DFT results

[DFT-PBEsol] WTa3ZrC5 (Cm, No. 8): E_f = -0.58 eV atom⁻¹
[DFT-r2SCAN] Ca2BiTaO6 (P4/mmm) (remark: doubtful: it includes the strain energy of another functional's geometry): E_f = -2.36 eV atom⁻¹
[DFT-PBE] In3Sb3P4As2 (Cm): E_f = 0.07 eV atom⁻¹
[revPBE] Au2Ta2P3Cl3 (Amm2) (remark: doubtful: it includes the strain energy of another functional's geometry): E_f = -0.31 eV atom⁻¹